First-principles data

[DD-PBE0 on HSE06 geometries] monoclinic hafnium oxide, tungsten-vacancy pair (W_Hf–V_O), charge +1, spin 1/2, on the O site with 4 Hf at a mean 2.20 Å, about C1 symmetry, nucleus: W with 6 O at 1.94 to 2.21 Å, part of the defect and with the most spin (remark: transition-metal guests' couplings missed their lab check; much of the isotropic part may be the PAW potential's error; the PAW potential made test molecules' isotropic parts too large; the orbital term is left out, and may be large; the isotropic part lacks core polarization): isotropic ¹⁸³W hyperfine coupling a = -168 MHz
[DD-PBE0 on HSE06 geometries] HfZrO4 in Pc, W on Hf's site next to a vacancy of Zr, polar orthorhombic phase, Hf and Zr in alternate (001) planes, charge -1, spin 1/2, about C1 symmetry, nucleus: W with 7 O at 1.82 to 2.38 Å, part of the defect, 4.86 Å from the atom with the most spin (remark: transition-metal guests' couplings missed their lab check; this charge is never the stable one; the PAW potential made test molecules' isotropic parts too large; the isotropic part lacks core polarization): isotropic ¹⁸³W hyperfine coupling a = -0.04 MHz